First-principles data

TiInO3 (R3c) / SevenNet-l3i5 (machine-learned potential) / compression modulus 88 GPa
Pd (palladium) / DFT (PBEsol) / compression modulus 205 GPa [experiment: bulk modulus 195 GPa (fcc, 0 K)]
cubic SrRu2HfO6 (Fm-3m) / SevenNet-0 (machine-learned potential) / compression modulus 195 GPa
cubic Ba2AlTaO6 (barium aluminum tantalate) (Fm-3m), initial symmetry R-3 / r²SCAN+D3(BJ) / compression modulus 182 GPa
monoclinic HfTa2NbC4 (Cm) / PET-MAD-S 1.6 (machine-learned potential) / compression modulus 251 GPa
tetragonal ordered Sr0.5Ca0.5SnO3 (P4/mmm) / rigid-ion Morse (force field) / compression modulus 157 GPa
tetragonal CeLaFe2Pb2 (P4mm) / PET-OMat-S (machine-learned potential) / compression modulus 48 GPa
Cd3ZnS4 (P-43m), on the lattice of Cd3ZnSe4 / DFT (r2SCAN) / compression modulus 34 GPa
HfNbCSi (R3m) / PET-OMat-S (machine-learned potential) / compression modulus 167 GPa
orthorhombic Sr2BiNbO6 (Amm2) / SevenNet-0 (machine-learned potential) / compression modulus 39 GPa
InB2AsBi2 (Cm) / PET-OMAD-S (machine-learned potential) / compression modulus 68 GPa
rock salt manganese telluride (Fm-3m) / DFT (PBE) (remark: not the ground state) / compression modulus 45 GPa [experiment: MnTe (P63/mmc): bulk modulus 54 GPa]
Al5P4As (I-4) / PET-OMAD-S (machine-learned potential) / compression modulus 79 GPa
PdPt3Ni4Si8 (Pm) / PET-OMat-S (machine-learned potential) / compression modulus 163 GPa
rhombohedral ReLi2Cl6 (R-3) / rVV10 (remark: not the ground state) / compression modulus 25 GPa
tetragonal TiVC2 (P4/mmm) / MACE-MPA-0 (machine-learned potential) / compression modulus 314 GPa